Computed values

EtOH adsorbed on Ge(110), with one H on each top Ge atom, molecularly adsorbed at 0.74 per nm² by r2SCAN+rVV10 -> deformation energy of the surface 0.01 eV, deformation energy of the adsorbate 0.00 eV, interaction energy of the deformed adsorbate and surface -0.27 eV, nonlocal dispersion term of the adsorption energy -0.14 eV
low-cristobalite SiO2(101) carrying 4.9 single silanol (≡Si–OH) sites per nm², etch step (*O)3Si(CH3) + OH(g) → (*O)3Si(CH2•) + H2O(g) (OH• taking H), A_cell = 1.63 nm² by transition-state theory on HSE06-D3(BJ)//r2SCAN+rVV10 (remark: this method missed its lab check on barriers; a barrierless path may exist; semilocal DFT tends to lower or remove radicals' barriers) -> log10 of the rate of crossing the barrier in s⁻¹ (from the gas at 1 Torr, per free site, 600 °C) 4.9